DFT results

| Crystal | Method | Remark | Harmonic free energy of adsorption at 10 Pa and 200 °C [eV] | Harmonic free energy of adsorption at 10 Pa and 300 °C [eV] | Harmonic free energy of adsorption at 10 Pa and 400 °C [eV] |
|---|---|---|---|---|---|
| cyclo[C(CH3)CH2CH2CH2CH] adsorbed on Pt(111) | optB88-vdW//rev-vdW-DF2 | the same calculation in rev-vdW-DF2 missed its lab check on binding energies | -0.20 | 0.09 | 0.38 |
| WCl6 on Si-terminated tetragonal WSi2(112) | optB88-vdW//rev-vdW-DF2 | the same calculation in rev-vdW-DF2 missed its lab check on binding energies; some starts fell apart, so it may be short-lived | -1.20 | -0.96 | -0.73 |
| CH2CCHC(CH2)OH* on Mo(111) | RPBE//rev-vdW-DF2 | the same calculation in rev-vdW-DF2 missed its lab check on binding energies | -0.77 | -0.45 | -0.14 |
| IrI3 adsorbed on Si-terminated IrSi(011) (axes b < a < c) | RPBE//rev-vdW-DF2 | the same calculation in rev-vdW-DF2 missed its lab check on binding energies | -2.01 | -1.71 | -1.41 |
| PF3 on Si-terminated tetragonal MoSi2(112) | r²SCAN+rVV10//rev-vdW-DF2 | the same calculation in rev-vdW-DF2 missed its lab check on binding energies | 0.70 | 0.96 | 1.21 |
| AlClF2 adsorbed on the Al/Ir-terminated IrAl(110) surface | optB88-vdW//rev-vdW-DF2 | the same calculation in rev-vdW-DF2 missed its lab check on binding energies | -0.96 | -0.69 | -0.42 |
| AlH(N(CH3)2)2 adsorbed on Al-terminated θ-CuAl2(001) | rev-vdW-DF2 | this method missed its lab check on binding energies | -1.08 | -0.77 | -0.45 |
| AlH2(EtCp) adsorbed on Al/Co-terminated CoAl(110) | rev-vdW-DF2 | this method missed its lab check on binding energies; some starts fell apart, so it may be short-lived | -2.43 | -2.11 | -1.79 |
| SiH2I2 on Si-terminated NbSi2(10-12) | optB88-vdW//rev-vdW-DF2 | the same calculation in rev-vdW-DF2 missed its lab check on binding energies; an adsorbate has partly split; some starts fell apart, so it may be short-lived | -0.21 | 0.05 | 0.30 |
| SiF3I on Si-terminated NiSi2(111) | optB88-vdW//rev-vdW-DF2 | the same calculation in rev-vdW-DF2 missed its lab check on binding energies | 0.79 | 1.03 | 1.27 |
| C2H2 adsorbed on Si-terminated TaSi2(10-12) | r²SCAN+rVV10//rev-vdW-DF2 | the same calculation in rev-vdW-DF2 missed its lab check on binding energies | -1.55 | -1.29 | -1.03 |
| AlH3* on Ir(111) | optB88-vdW//rev-vdW-DF2 | the same calculation in rev-vdW-DF2 missed its lab check on binding energies; a bond is so stretched that an adsorbate may be little more than its pieces | -2.84 | -2.59 | -2.36 |